First-principles data

1. monoclinic AgBiCa₄ in #15: r²SCAN total spin magnetic moment with spin-orbit coupling 0.45 μB per formula unit
2. tetragonal Ga₂GeLa in #123: r²SCAN Drude plasma energy ħΩ_p 6.80 eV, square root of the mean-square Fermi velocity 9.20 ×10⁵ m/s, bulk resistivity × electron mean free path 10.6 ×10⁻¹⁶ Ω m², minimum plasma frequency 6.63 eV, ω_p,max 7.12 eV, product of resistivity and electron mean free path along the most favourable axis 9.77 ×10⁻¹⁶ Ω m²
3. rhombohedral Mg₃MnNi₃O₈ in #166: r2SCAN+U elastic constant C11 308 GPa, elastic constant C12 92.9 GPa, elastic constant C13 100 GPa, elastic constant C33 306 GPa, elastic constant C44 103 GPa, elastic constant C14 3.5 GPa
4. monoclinic C₁₃H₉N₃O₂ in #4: r2SCAN+rVV10 m_h* (4° from c*) 1.5 m_0, m_h* along b 1.9 m_0, hole mass 4° off the a-axis 4.0 m_0